Formula & Symmetry & Functional & Calculated band-gap energy [eV] \\
\hline
CaCu2Al3 & P6/mmm & PBEsol+D3(BJ) & 0.0 \\